Calculated properties

AmRbS<sub>4</sub> (space group P4/nbm, tetragonal) by HSE06 hybrid DFT → calculated band gap 1.31 eV